Relaxed structures from a DFT study of P substituting for Al at the coincidence interface of RuAl(110) with O-terminated α-quartz SiO2(0001)

They can include metastable forms and reference structures, such as a clean host or a free molecule. Learned potentials proposed many of the starting structures, and made any amorphous part.

A periodic cell (Al65O72PRu66Si30), relaxed in r2SCAN with the first 38 atoms held:
234
Lattice="0 8.4365 0 -14.9137 0 0 -0.4803 -0.4658 24.4985" pbc="T T T"
Si -7.204 1.386 21.048
Si -12.244 1.448 21.085
Si -4.684 5.603 21.059
Si -9.737 5.685 21.062
Si -2.287 1.564 21.209
Si -14.626 5.866 21.15
O -5.94 1.934 21.897
O -3.353 5.96 21.913
O -13.342 0.714 22.037
O -10.944 1.733 22.004
O -10.786 4.905 22.041
O -5.75 5.009 22.131
O -13.321 6.007 22.081
O -8.534 6.11 22.073
O -8.107 0.61 22.187
O -1.005 1.626 22.215
O -3.445 1.168 22.319
O -0.766 5.387 22.341
Al -2.356 5.418 23.339
Al -5.171 1.172 23.378
Al -14.395 1.254 23.397
Ru -10.044 3.383 23.498
Ru -6.549 3.363 23.513
Al -11.093 0.989 23.643
Al -8.234 5.227 23.639
Al -11.251 5.661 23.627
Ru -9.485 7.542 23.556
Ru -12.856 7.611 23.581
Ru -3.693 7.573 23.608
Al -8.305 1.555 23.715
Ru -0.801 3.388 23.709
Al -14.129 5.356 23.68
Ru -6.838 7.683 23.672
Al -2.236 1.227 23.808
Ru -3.743 3.349 23.796
Al -5.337 5.646 23.759
Ru -0.823 7.485 23.801
Ru -12.723 3.238 23.884
Ru -6.242 1.718 1.102
Ru -12.246 1.818 1.054
Ru -3.241 5.91 1.109
Ru -9.245 5.959 1.14
Ru -0.343 6.012 1.144
Ru -9.263 1.728 1.183
Ru -0.244 1.702 1.196
Ru -3.338 1.763 1.183
Al -7.768 3.843 1.165
Al -4.845 3.868 1.248
Ru -12.217 5.928 1.179
Ru -6.302 5.966 1.179
Al -10.74 8.051 1.159
Al -4.758 8.055 1.2
Al -1.74 3.821 1.294
Al -13.815 3.897 1.323
Al -10.637 3.876 1.315
Al -13.648 8.062 1.259
Al -7.778 8.068 1.259
Al -1.866 8.107 1.277
Al -13.691 1.73 3.321
Al -10.756 1.742 3.312
Al -7.736 1.717 3.287
Al -4.811 1.744 3.309
Al -1.789 1.728 3.296
Ru -12.229 3.844 3.344
Ru -9.219 3.825 3.346
Ru -3.29 3.835 3.31
Ru -6.295 3.855 3.294
Al -10.722 5.941 3.32
Al -4.753 5.944 3.273
Al -13.724 5.957 3.318
Al -7.79 5.967 3.305
Al -1.799 5.957 3.306
Ru -12.204 8.054 3.309
Ru -9.265 8.067 3.309
Ru -6.258 8.052 3.323
Ru -3.308 8.066 3.313
Ru -0.291 8.06 3.299
Ru -0.3 3.841 3.371
Ru -6.273 1.724 5.428
Ru -3.283 1.733 5.4
Ru -0.287 1.733 5.426
Al -10.764 3.833 5.432
Al -7.717 3.842 5.434
Al -4.791 3.847 5.382
Al -1.817 3.841 5.429
Ru -6.268 5.968 5.398
Ru -3.27 5.964 5.405
Ru -0.311 5.951 5.428
Al -13.748 8.048 5.393
Al -10.704 8.057 5.414
Al -7.786 8.064 5.421
Al -4.76 8.068 5.435
Al -1.781 8.072 5.385
Ru -12.236 1.7 5.461
Ru -9.244 1.749 5.454
Al -13.679 3.845 5.462
Ru -9.247 5.925 5.461
Ru -12.221 5.961 5.469
Al -4.764 5.927 7.413
Al -10.776 1.716 7.526
Al -7.731 1.692 7.532
Al -1.803 1.746 7.476
Al -4.744 1.783 7.48
Ru -0.312 3.845 7.51
Ru -3.337 3.863 7.513
Al -13.763 5.911 7.518
Al -7.729 5.986 7.483
Al -13.725 1.762 7.559
Ru -9.198 3.819 7.603
Ru -6.293 3.826 7.593
Al -10.734 5.931 7.55
Al -1.796 5.97 7.559
Ru -12.274 8.039 7.553
Ru -9.322 8.059 7.636
Ru -6.213 8.075 7.581
Ru -3.245 8.076 7.569
Ru -0.266 8.063 7.564
Ru -12.143 3.821 7.703
P -4.693 8.233 9.343
Al -1.876 3.948 9.452
Ru -9.292 1.655 9.601
Al -13.915 3.823 9.609
Ru -9.172 6.006 9.608
Ru -6.2 5.985 9.578
Ru -6.163 1.678 9.713
Ru -0.378 1.741 9.664
Al -4.749 3.829 9.671
Ru -7.81 3.888 9.707
Ru -12.325 5.841 9.671
Ru -3.449 6.149 9.743
Ru -13.606 8.029 9.69
Ru -11.02 8.042 9.748
Al -1.666 8.021 9.696
Al -7.638 8.075 9.652
Ru -3.192 1.687 9.769
Ru -12.276 1.773 9.843
Ru -0.314 5.927 9.789
Ru -10.387 3.86 9.856
Al -7.792 1.891 11.494
Ru -12.218 3.593 11.473
Ru -9.307 7.884 11.479
Al -10.825 5.92 11.635
Al -4.919 6.879 11.56
Al -4.667 1.632 11.748
Al -1.518 2.569 11.711
Al -1.987 5.678 11.705
Al -7.598 5.953 11.733
Al -14.095 1.1 11.773
Al -13.623 6.271 11.924
Al -10.484 1.835 11.969
O -2.294 3.999 12.627
O -4.667 0.016 12.651
O -13.547 4.624 12.849
O -7.599 4.587 12.814
O -6.312 6.762 12.846
O -14.497 8.017 12.797
O -8.9 2.409 12.882
O -11.995 6.651 12.932
O -14.952 2.371 12.959
O -10.46 0.397 13.077
O -4.579 2.711 13.104
O -1.843 6.66 13.128
Si -3.479 3.648 13.756
Si -8.397 3.665 13.811
Si -0.848 7.677 13.829
Si -5.736 7.94 13.81
Si -14.093 3.478 13.86
Si -11.268 7.726 13.933
O -1.697 0.535 14.343
O -6.817 0.589 14.301
O -4.171 4.99 14.326
O -9.649 4.425 14.519
O -12.953 2.67 14.713
O -12.378 0.091 14.789
O -15.001 4.314 14.904
O -10.249 6.956 14.937
O -2.719 2.894 14.966
O -7.452 3.048 14.979
O -15.071 6.996 15.125
O -4.994 7.332 15.1
Si -12.367 1.465 15.64
Si -2.125 1.524 15.557
Si -7.097 1.596 15.572
Si -9.692 5.609 15.634
Si -4.493 5.882 15.635
Si -14.682 5.608 15.826
O -10.859 1.762 16.154
O -13.116 5.674 16.209
O -8.198 5.841 16.215
O -5.749 1.702 16.44
O -0.812 1.887 16.409
O -8.329 1.046 16.46
O -3.125 6.073 16.461
O -3.227 0.881 16.551
O -5.647 5.239 16.573
O -13.277 1.204 16.944
O -10.649 5.159 16.855
Si -9.728 1.322 17.24
O -0.628 5.436 17.171
Si -7.082 5.417 17.318
Si -4.576 1.147 17.399
Si -12.123 5.419 17.457
Si -14.745 1.383 17.573
Si -2.159 5.55 17.638
O -10.131 -0.048 18.012
O -5.003 -0.251 18.069
O -7.481 4.043 18.077
O -2.621 4.087 18.112
O -0.383 -0.008 18.177
O -9.575 2.515 18.319
O -12.624 4.114 18.265
O -7.005 6.581 18.439
O -12.103 6.698 18.447
O -4.348 2.212 18.596
O -14.677 2.488 18.747
O -2.195 6.6 18.866
Si -8.574 3.479 19.147
Si -6.033 7.628 19.183
Si -11.103 7.761 19.153
Si -3.545 3.437 19.253
Si -13.647 3.556 19.383
Si -1.232 7.781 19.385
O -6.89 0.394 19.814
O -11.966 0.525 19.791
O -4.535 4.551 19.84
O -9.348 4.717 19.822
O -14.525 4.758 20
O -2.178 0.446 20.072
O -10.299 7.03 20.346
O -7.913 2.657 20.357
O -5.215 6.967 20.391
O -2.61 2.958 20.491
O -15.118 7.246 20.504
O -12.824 2.866 20.574

A periodic cell (Al65O72PRu66Si30), relaxed in r2SCAN with the first 38 atoms held:
234
Lattice="0 8.4365 0 -14.9137 0 0 -0.4803 -0.4658 24.4985" pbc="T T T"
Si -7.204 1.386 21.048
Si -12.244 1.448 21.085
Si -4.684 5.603 21.059
Si -9.737 5.685 21.062
Si -2.287 1.564 21.209
Si -14.626 5.866 21.15
O -5.94 1.934 21.897
O -3.353 5.96 21.913
O -13.342 0.714 22.037
O -10.944 1.733 22.004
O -10.786 4.905 22.041
O -5.75 5.009 22.131
O -13.321 6.007 22.081
O -8.534 6.11 22.073
O -8.107 0.61 22.187
O -1.005 1.626 22.215
O -3.445 1.168 22.319
O -0.766 5.387 22.341
Al -2.356 5.418 23.339
Al -5.171 1.172 23.378
Al -14.395 1.254 23.397
Ru -10.044 3.383 23.498
Ru -6.549 3.363 23.513
Al -11.093 0.989 23.643
Al -8.234 5.227 23.639
Al -11.251 5.661 23.627
Ru -9.485 7.542 23.556
Ru -12.856 7.611 23.581
Ru -3.693 7.573 23.608
Al -8.305 1.555 23.715
Ru -0.801 3.388 23.709
Al -14.129 5.356 23.68
Ru -6.838 7.683 23.672
Al -2.236 1.227 23.808
Ru -3.743 3.349 23.796
Al -5.337 5.646 23.759
Ru -0.823 7.485 23.801
Ru -12.723 3.238 23.884
Ru -6.242 1.721 1.103
Ru -12.247 1.82 1.054
Ru -3.241 5.915 1.109
Ru -9.246 5.962 1.14
Ru -0.343 6.015 1.144
Ru -9.264 1.732 1.183
Ru -0.244 1.706 1.196
Ru -3.339 1.766 1.183
Al -7.767 3.846 1.165
Al -4.846 3.873 1.246
Ru -12.217 5.933 1.181
Ru -6.304 5.971 1.179
Al -10.741 8.054 1.161
Al -4.759 8.058 1.201
Al -1.742 3.825 1.294
Al -13.815 3.901 1.321
Al -10.639 3.88 1.312
Al -13.649 8.066 1.26
Al -7.781 8.072 1.258
Al -1.865 8.11 1.277
Al -13.693 1.735 3.323
Al -10.758 1.746 3.311
Al -7.738 1.725 3.285
Al -4.813 1.748 3.309
Al -1.79 1.734 3.297
Ru -12.229 3.85 3.342
Ru -9.224 3.831 3.342
Ru -3.295 3.84 3.31
Ru -6.292 3.861 3.293
Al -10.722 5.948 3.324
Al -13.725 5.963 3.319
Al -7.793 5.97 3.307
Al -4.754 5.952 3.272
Al -1.801 5.962 3.306
Ru -12.207 8.059 3.313
Ru -9.266 8.072 3.312
Ru -6.264 8.057 3.319
Ru -3.307 8.073 3.312
Ru -0.292 8.066 3.302
Ru -0.3 3.847 3.368
Ru -6.277 1.742 5.423
Ru -3.285 1.749 5.401
Ru -0.29 1.743 5.43
Al -10.77 3.842 5.43
Al -7.729 3.848 5.418
Al -1.816 3.849 5.417
Al -4.79 3.855 5.396
Ru -6.269 5.961 5.397
Ru -3.274 5.965 5.405
Ru -0.313 5.958 5.429
Al -13.759 8.057 5.401
Al -10.698 8.063 5.42
Al -7.784 8.069 5.424
Al -4.771 8.076 5.423
Al -1.783 8.08 5.387
Ru -12.237 1.705 5.463
Ru -9.249 1.756 5.455
Al -13.677 3.852 5.453
Ru -9.248 5.932 5.47
Ru -12.224 5.972 5.471
Al -4.766 6.023 7.423
Al -10.775 1.732 7.532
Al -7.734 1.715 7.533
Al -4.75 1.718 7.474
Al -1.812 1.769 7.49
Ru -0.307 3.856 7.493
Al -13.764 5.927 7.519
Al -7.713 5.985 7.498
Ru -12.27 8.05 7.547
Ru -6.275 8.085 7.534
Ru -3.216 8.08 7.511
Al -13.727 1.768 7.559
Ru -9.199 3.834 7.595
Ru -6.272 3.836 7.611
Ru -3.364 3.883 7.551
Al -10.738 5.935 7.559
Al -1.799 5.97 7.563
Ru -0.281 8.075 7.588
Ru -12.158 3.83 7.699
Ru -9.323 8.068 7.657
P -4.761 3.825 9.442
Al -4.697 8.2 9.442
Al -1.772 3.96 9.453
Ru -9.281 1.656 9.605
Al -13.926 3.842 9.614
Ru -6.171 5.87 9.62
Ru -9.151 6.038 9.609
Ru -0.371 1.719 9.665
Ru -6.175 1.874 9.718
Ru -7.885 3.886 9.723
Ru -12.329 5.855 9.678
Ru -13.613 8.044 9.674
Al -1.838 8.047 9.685
Ru -11.024 8.061 9.739
Al -7.523 8.085 9.694
Ru -3.224 1.899 9.753
Ru -10.406 3.88 9.843
Ru -3.436 5.928 9.767
Ru -0.31 5.988 9.787
Ru -12.28 1.786 9.855
Al -7.795 1.83 11.523
Ru -12.214 3.603 11.475
Ru -9.289 7.91 11.467
Al -10.811 5.934 11.623
Al -4.888 6.755 11.629
Al -4.656 1.565 11.743
Al -1.527 2.551 11.702
Al -1.954 5.652 11.723
Al -14.095 1.103 11.778
Al -7.605 5.973 11.751
Al -13.611 6.269 11.929
Al -10.486 1.836 11.971
O -2.277 3.981 12.638
O -4.653 -0.036 12.678
O -7.625 4.573 12.784
O -14.483 8.012 12.797
O -8.906 2.393 12.893
O -13.546 4.624 12.85
O -11.98 6.645 12.932
O -6.305 6.712 12.895
O -14.943 2.364 12.96
O -10.459 0.393 13.072
O -4.56 2.672 13.083
O -1.824 6.651 13.134
Si -3.479 3.624 13.747
Si -8.397 3.656 13.805
Si -0.833 7.673 13.833
Si -5.731 7.913 13.833
Si -14.089 3.473 13.861
Si -11.257 7.722 13.935
O -1.689 0.529 14.341
O -6.81 0.571 14.308
O -4.181 4.968 14.313
O -9.64 4.418 14.526
O -12.946 2.667 14.711
O -12.368 0.085 14.791
O -14.995 4.311 14.906
O -10.236 6.952 14.938
O -2.727 2.884 14.972
O -7.434 3.043 14.963
O -15.056 6.996 15.13
O -4.991 7.311 15.127
Si -12.359 1.462 15.639
Si -2.121 1.517 15.557
Si -7.086 1.593 15.568
Si -9.679 5.605 15.636
Si -4.487 5.854 15.635
Si -14.67 5.605 15.828
O -10.851 1.761 16.151
O -13.103 5.667 16.206
O -8.182 5.835 16.213
O -5.737 1.699 16.435
O -0.804 1.884 16.403
O -3.109 6.041 16.447
O -8.321 1.054 16.462
O -3.216 0.87 16.556
O -5.635 5.211 16.581
O -13.27 1.204 16.944
O -10.636 5.159 16.859
Si -9.722 1.324 17.24
O -0.612 5.433 17.175
Si -7.071 5.408 17.32
Si -4.567 1.144 17.399
Si -12.111 5.419 17.457
Si -14.737 1.384 17.571
Si -2.146 5.542 17.636
O -10.124 -0.046 18.014
O -4.997 -0.249 18.075
O -7.479 4.038 18.081
O -2.604 4.083 18.122
O -0.376 -0.005 18.178
O -9.576 2.516 18.32
O -12.615 4.118 18.27
O -6.993 6.576 18.435
O -12.097 6.701 18.442
O -4.34 2.215 18.593
O -14.672 2.493 18.741
O -2.194 6.606 18.852
Si -8.574 3.478 19.149
Si -6.029 7.628 19.185
Si -11.098 7.763 19.152
Si -3.541 3.438 19.255
Si -13.642 3.559 19.382
Si -1.231 7.783 19.381
O -6.892 0.393 19.813
O -11.964 0.526 19.791
O -4.532 4.554 19.837
O -9.347 4.718 19.823
O -14.522 4.759 19.999
O -2.177 0.449 20.069
O -10.297 7.031 20.347
O -7.916 2.656 20.36
O -5.215 6.969 20.395
O -2.613 2.96 20.498
O -15.122 7.244 20.503
O -12.824 2.866 20.575

A periodic cell (Al65O72PRu66Si30), relaxed in r2SCAN with the first 38 atoms held:
234
Lattice="0 8.4365 0 -14.9137 0 0 -0.4803 -0.4658 24.4985" pbc="T T T"
Si -7.204 1.386 21.048
Si -12.244 1.448 21.085
Si -4.684 5.603 21.059
Si -9.737 5.685 21.062
Si -2.287 1.564 21.209
Si -14.626 5.866 21.15
O -5.94 1.934 21.897
O -3.353 5.96 21.913
O -13.342 0.714 22.037
O -10.944 1.733 22.004
O -10.786 4.905 22.041
O -5.75 5.009 22.131
O -13.321 6.007 22.081
O -8.534 6.11 22.073
O -8.107 0.61 22.187
O -1.005 1.626 22.215
O -3.445 1.168 22.319
O -0.766 5.387 22.341
Al -2.356 5.418 23.339
Al -5.171 1.172 23.378
Al -14.395 1.254 23.397
Ru -10.044 3.383 23.498
Ru -6.549 3.363 23.513
Al -11.093 0.989 23.643
Al -8.234 5.227 23.639
Al -11.251 5.661 23.627
Ru -9.485 7.542 23.556
Ru -12.856 7.611 23.581
Ru -3.693 7.573 23.608
Al -8.305 1.555 23.715
Ru -0.801 3.388 23.709
Al -14.129 5.356 23.68
Ru -6.838 7.683 23.672
Al -2.236 1.227 23.808
Ru -3.743 3.349 23.796
Al -5.337 5.646 23.759
Ru -0.823 7.485 23.801
Ru -12.723 3.238 23.884
Ru -6.253 1.721 1.1
Ru -12.256 1.82 1.051
Ru -3.25 5.916 1.106
Ru -9.255 5.965 1.135
Ru -0.352 6.016 1.139
Ru -9.274 1.733 1.181
Ru -0.252 1.705 1.196
Ru -3.348 1.766 1.179
Al -7.784 3.847 1.154
Al -4.856 3.873 1.235
Ru -12.227 5.935 1.175
Ru -6.313 5.973 1.17
Al -10.753 8.056 1.156
Al -4.767 8.061 1.194
Al -1.748 3.824 1.283
Al -13.827 3.9 1.317
Al -10.649 3.882 1.307
Al -13.659 8.068 1.258
Al -7.795 8.075 1.254
Al -1.872 8.111 1.272
Al -13.705 1.738 3.321
Al -7.763 1.73 3.289
Al -1.808 1.739 3.291
Al -10.779 1.753 3.313
Al -4.836 1.753 3.295
Ru -9.243 3.837 3.333
Ru -3.309 3.846 3.289
Ru -12.252 3.851 3.329
Ru -6.315 3.865 3.27
Al -13.746 5.967 3.299
Al -10.744 5.953 3.303
Al -7.805 5.98 3.29
Al -4.779 5.958 3.252
Al -1.82 5.967 3.296
Ru -12.225 8.068 3.31
Ru -9.291 8.082 3.307
Ru -6.282 8.067 3.307
Ru -3.322 8.079 3.305
Ru -0.311 8.072 3.302
Ru -0.322 3.848 3.362
Al -4.81 3.864 5.344
Ru -3.322 1.748 5.38
Ru -0.311 1.747 5.414
Ru -6.3 1.755 5.415
Al -13.709 3.849 5.445
Al -10.814 3.849 5.398
Al -7.743 3.861 5.392
Al -1.858 3.857 5.405
Ru -9.269 5.949 5.426
Ru -12.261 5.98 5.429
Ru -6.29 5.978 5.381
Ru -3.322 5.982 5.375
Ru -0.341 5.961 5.401
Al -13.779 8.061 5.413
Al -10.741 8.072 5.431
Al -7.816 8.089 5.404
Al -4.801 8.089 5.41
Al -1.799 8.081 5.397
Ru -12.268 1.701 5.479
Ru -9.288 1.768 5.469
Al -1.836 1.757 7.433
Al -7.77 1.732 7.535
Al -4.788 1.765 7.531
Ru -9.27 3.842 7.517
Ru -6.3 3.864 7.52
Ru -3.396 3.878 7.474
Ru -0.366 3.857 7.484
Al -13.802 5.923 7.455
Al -10.748 5.964 7.453
Al -7.772 6.018 7.456
Al -4.787 6.011 7.45
Al -1.871 5.986 7.472
Ru -6.31 8.111 7.489
Ru -3.271 8.099 7.485
Al -10.819 1.726 7.592
Al -13.786 1.771 7.598
Ru -12.19 3.835 7.647
Ru -12.33 8.058 7.61
Ru -0.284 8.071 7.618
Ru -9.349 8.086 7.657
Al -1.936 3.975 9.43
Al -4.76 8.23 9.426
Ru -7.854 3.998 9.537
Ru -12.288 5.89 9.503
Al -13.983 3.811 9.552
Ru -6.259 6.005 9.57
Ru -9.243 6.085 9.615
Al -7.581 8.148 9.649
Ru -9.275 1.712 9.671
Ru -6.286 1.845 9.736
Ru -3.193 1.792 9.699
Ru -0.533 1.766 9.722
Al -4.797 3.864 9.652
Ru -0.412 5.951 9.658
Al -1.851 8.038 9.657
Ru -10.425 3.898 9.784
Ru -3.427 6.045 9.765
Ru -13.639 8.052 9.802
Ru -11.032 8.127 9.784
Ru -12.323 1.855 9.942
P -13.755 5.982 11.232
Ru -12.333 3.959 11.409
Ru -9.255 7.902 11.455
Al -7.782 2.568 11.562
Al -4.972 6.716 11.594
Al -4.753 1.575 11.707
Al -7.607 5.852 11.713
Al -10.896 6.048 11.657
Al -14.074 1.2 11.78
Al -1.184 2.907 11.798
Al -2.052 5.797 11.751
Al -10.535 1.809 11.909
O -4.813 -0.062 12.619
O -7.519 4.257 12.636
O -2.214 4.113 12.681
O -9.13 2.526 12.908
O -14.667 2.672 12.91
O -6.397 6.603 12.936
O -14.536 0.035 12.968
O -10.466 0.434 13.063
O -4.383 2.617 13.064
O -1.731 6.816 13.085
O -11.607 6.496 13.192
O -12.256 3.674 13.334
Si -8.461 3.677 13.847
Si -3.409 3.652 13.768
Si -5.827 7.862 13.818
Si -0.817 7.881 13.845
Si -13.681 3.42 14.028
Si -11.117 7.749 14.041
O -6.889 0.531 14.319
O -4.212 4.964 14.288
O -1.81 0.652 14.351
O -14.552 4.679 14.537
O -9.49 4.723 14.468
O -12.304 0.045 14.858
O -7.542 3 14.987
O -2.635 3.031 15.045
O -10.017 7.225 15.143
O -5.042 7.292 15.104
O -15.103 7.199 15.189
O -13.273 2.488 15.272
Si -7.136 1.551 15.583
Si -2.11 1.607 15.608
Si -4.496 5.852 15.621
Si -14.582 5.784 15.723
Si -9.593 5.779 15.708
Si -12.406 1.277 15.878
O -10.902 1.707 16.304
O -13.085 5.889 16.304
O -8.112 5.878 16.33
O -5.768 1.7 16.412
O -0.763 1.863 16.447
O -3.119 6.064 16.42
O -8.332 1.026 16.521
O -3.233 0.983 16.59
O -5.6 5.18 16.604
O -10.625 5.209 16.817
O -0.638 5.305 16.933
O -13.262 0.856 17.178
Si -9.715 1.288 17.323
Si -4.602 1.186 17.406
Si -7.005 5.385 17.394
Si -12.085 5.449 17.478
Si -2.114 5.487 17.541
Si -14.743 1.308 17.632
O -4.998 -0.225 18.074
O -10.067 -0.086 18.104
O -7.44 4.006 18.122
O -2.614 4.043 18.055
O -0.509 -0.021 18.216
O -12.614 4.108 18.217
O -9.56 2.505 18.371
O -6.917 6.525 18.529
O -4.42 2.253 18.61
O -12.031 6.636 18.567
O -14.642 2.467 18.756
O -2.134 6.487 18.822
Si -3.54 3.446 19.226
Si -8.562 3.481 19.177
Si -5.992 7.644 19.215
Si -11.075 7.753 19.221
Si -13.62 3.559 19.362
Si -1.301 7.728 19.417
O -6.887 0.404 19.809
O -11.96 0.521 19.806
O -4.504 4.579 19.826
O -9.345 4.743 19.806
O -14.494 4.771 19.983
O -2.256 0.375 20.128
O -7.925 2.673 20.406
O -2.594 2.939 20.45
O -5.171 7.007 20.433
O -10.275 7.072 20.437
O -15.155 7.241 20.532
O -12.797 2.876 20.562

A periodic cell (Al66O72Ru66Si30), relaxed in r2SCAN with the first 38 atoms held:
234
Lattice="0 8.4365 0 -14.9137 0 0 -0.4803 -0.4658 24.4985" pbc="T T T"
Si -7.204 1.386 21.048
Si -12.244 1.448 21.085
Si -4.684 5.603 21.059
Si -9.737 5.685 21.062
Si -2.287 1.564 21.209
Si -14.626 5.866 21.15
O -5.94 1.934 21.897
O -3.353 5.96 21.913
O -13.342 0.714 22.037
O -10.944 1.733 22.004
O -10.786 4.905 22.041
O -5.75 5.009 22.131
O -13.321 6.007 22.081
O -8.534 6.11 22.073
O -8.107 0.61 22.187
O -1.005 1.626 22.215
O -3.445 1.168 22.319
O -0.766 5.387 22.341
Al -2.356 5.418 23.339
Al -5.171 1.172 23.378
Al -14.395 1.254 23.397
Ru -10.044 3.383 23.498
Ru -6.549 3.363 23.513
Al -11.093 0.989 23.643
Al -8.234 5.227 23.639
Al -11.251 5.661 23.627
Ru -9.485 7.542 23.556
Ru -12.856 7.611 23.581
Ru -3.693 7.573 23.608
Al -8.305 1.555 23.715
Ru -0.801 3.388 23.709
Al -14.129 5.356 23.68
Ru -6.838 7.683 23.672
Al -2.236 1.227 23.808
Ru -3.743 3.349 23.796
Al -5.337 5.646 23.759
Ru -0.823 7.485 23.801
Ru -12.723 3.238 23.884
Ru -6.25 1.724 1.1
Ru -12.253 1.822 1.051
Ru -3.247 5.92 1.11
Ru -9.252 5.967 1.138
Ru -0.349 6.019 1.142
Ru -9.272 1.734 1.181
Ru -0.249 1.708 1.196
Ru -3.342 1.767 1.181
Al -7.78 3.849 1.157
Al -4.849 3.876 1.236
Ru -12.224 5.938 1.178
Ru -6.309 5.975 1.175
Al -10.748 8.057 1.157
Al -4.765 8.063 1.195
Al -1.745 3.829 1.284
Al -13.823 3.904 1.317
Al -10.646 3.885 1.308
Al -13.656 8.069 1.26
Al -7.789 8.077 1.256
Al -1.869 8.113 1.274
Al -13.7 1.743 3.323
Al -7.752 1.736 3.286
Al -1.799 1.744 3.292
Al -10.773 1.757 3.314
Al -4.831 1.759 3.293
Ru -9.238 3.841 3.333
Ru -12.248 3.858 3.33
Ru -6.305 3.873 3.27
Ru -3.298 3.852 3.293
Al -13.739 5.972 3.314
Al -10.74 5.956 3.316
Al -7.806 5.983 3.303
Al -4.763 5.962 3.263
Al -1.811 5.972 3.308
Ru -12.216 8.071 3.309
Ru -9.282 8.085 3.308
Ru -6.273 8.068 3.313
Ru -3.317 8.084 3.308
Ru -0.308 8.075 3.302
Ru -0.317 3.857 3.362
Al -4.798 3.873 5.343
Ru -6.285 1.759 5.415
Ru -3.314 1.757 5.377
Ru -0.304 1.751 5.418
Al -13.71 3.863 5.449
Al -10.808 3.855 5.396
Al -7.725 3.868 5.385
Al -1.836 3.866 5.413
Ru -6.273 5.987 5.382
Ru -3.296 5.988 5.403
Ru -0.331 5.972 5.432
Al -13.769 8.067 5.396
Al -10.724 8.077 5.427
Al -7.804 8.09 5.411
Al -4.784 8.093 5.427
Al -1.799 8.088 5.393
Ru -12.258 1.713 5.475
Ru -9.27 1.771 5.459
Ru -12.254 5.984 5.458
Ru -9.272 5.951 5.454
Al -1.836 1.775 7.421
Al -7.752 1.741 7.527
Al -4.762 1.771 7.527
Ru -9.25 3.854 7.496
Ru -6.279 3.872 7.516
Ru -3.377 3.901 7.473
Ru -0.35 3.871 7.51
Al -13.809 5.937 7.53
Al -10.778 5.968 7.538
Al -7.744 6.024 7.453
Al -4.776 6.028 7.461
Ru -6.301 8.124 7.504
Ru -3.241 8.099 7.505
Al -10.791 1.737 7.565
Al -13.775 1.785 7.575
Ru -12.18 3.852 7.649
Al -1.815 6 7.571
Ru -12.295 8.057 7.551
Ru -0.285 8.079 7.591
Ru -9.331 8.082 7.67
Al -1.954 4.021 9.437
Al -4.744 8.241 9.433
Al -13.911 3.816 9.549
Ru -7.84 4.007 9.53
Ru -9.261 1.737 9.648
Al -4.777 3.878 9.649
Ru -12.361 5.889 9.623
Ru -6.255 6.023 9.579
Ru -9.187 6.113 9.62
Ru -3.151 1.784 9.669
Ru -0.553 1.812 9.709
Ru -6.256 1.857 9.724
Ru -10.402 3.956 9.746
Al -1.748 7.985 9.683
Ru -13.634 8.157 9.682
Al -7.582 8.184 9.701
Ru -12.286 1.843 9.841
Ru -3.433 6.071 9.777
Ru -11.031 8.109 9.754
Ru -0.311 5.865 9.98
Ru -12.212 3.828 11.394
Al -7.747 2.547 11.537
Ru -9.326 7.824 11.51
Al -10.917 5.994 11.645
Al -4.977 6.719 11.595
Al -14.182 1.227 11.717
Al -4.723 1.586 11.684
Al -0.814 3.422 11.702
Al -7.615 5.837 11.729
Al -10.495 1.815 11.848
Al -2.058 5.884 11.802
Al -13.699 6.837 11.795
O -4.827 -0.044 12.604
O -7.536 4.247 12.652
O -2.145 4.195 12.706
O -14.559 -0.2 12.84
O -9.054 2.414 12.904
O -14.564 2.653 12.944
O -6.406 6.609 12.939
O -12.18 6.754 12.925
O -10.603 0.441 13.024
O -4.287 2.619 13.023
O -1.931 6.897 13.203
O -12.3 4.004 13.35
Si -3.348 3.68 13.735
Si -8.459 3.609 13.839
Si -5.831 7.876 13.802
Si -11.372 7.788 13.925
Si -0.901 7.885 13.882
Si -13.64 3.507 14.045
O -6.898 0.531 14.319
O -1.671 0.788 14.348
O -4.218 4.96 14.253
O -9.566 4.582 14.455
O -14.622 4.701 14.538
O -12.451 0.135 14.83
O -10.338 7.015 14.918
O -7.541 2.99 15.011
O -2.617 3.098 15.062
O -5.023 7.314 15.076
O -15.121 7.218 15.188
O -13.184 2.616 15.298
Si -7.129 1.539 15.593
Si -2.078 1.69 15.624
Si -9.727 5.698 15.625
Si -4.543 5.846 15.576
Si -14.638 5.791 15.742
Si -12.412 1.341 15.895
O -10.877 1.662 16.278
O -13.139 5.901 16.311
O -8.257 5.942 16.256
O -5.758 1.688 16.411
O -3.202 6.035 16.443
O -8.323 0.993 16.528
O -0.749 1.94 16.494
O -5.725 5.209 16.489
O -3.21 1.001 16.555
O -10.702 5.153 16.794
O -0.697 5.329 16.938
O -13.265 0.924 17.193
Si -9.707 1.262 17.327
Si -7.114 5.441 17.303
Si -4.579 1.176 17.392
Si -12.14 5.431 17.481
Si -2.175 5.489 17.553
Si -14.756 1.322 17.668
O -7.527 4.062 18.049
O -4.977 -0.232 18.062
O -10.089 -0.116 18.084
O -2.623 4.033 18.069
O -0.52 -0.036 18.186
O -12.682 4.088 18.201
O -9.57 2.478 18.376
O -6.964 6.582 18.433
O -4.407 2.235 18.604
O -12.05 6.617 18.569
O -14.671 2.428 18.84
O -2.172 6.5 18.822
Si -3.548 3.434 19.238
Si -8.574 3.486 19.157
Si -6.007 7.642 19.179
Si -11.09 7.739 19.218
Si -13.643 3.545 19.388
Si -1.308 7.726 19.406
O -6.884 0.4 19.807
O -11.965 0.517 19.802
O -4.513 4.563 19.834
O -9.363 4.731 19.808
O -14.51 4.763 19.991
O -2.247 0.384 20.117
O -7.888 2.68 20.363
O -5.2 6.974 20.39
O -10.278 7.067 20.428
O -2.595 2.94 20.456
O -15.151 7.233 20.506
O -12.776 2.885 20.565
